First-principles data

* YCrB4 (Pbam, No. 55): r2SCAN+rVV10 degree of elongation of the equilibrium particle shape 1.03, flatness of the equilibrium crystal habit 1.02, surface area fraction of the dominant form on the equilibrium crystal shape 30 %, average surface energy γ_avg of the Wulff particle 2.974 J/m2, formation energy ΔE_f for a 5 nm crystallite -0.488 eV atom⁻¹, sphericity of the equilibrium crystal shape 0.95
* MnInSi (I4/mmm): DFT-r2SCAN highest magnetic moment on any atom 2.74 μ_B, magnetization 0.00 T, unsigned degree of spin polarisation at E_F 0.00 %, magnetic energy difference ΔE = E_other − E_FM (lowest-energy other order) -52 meV per magnetic atom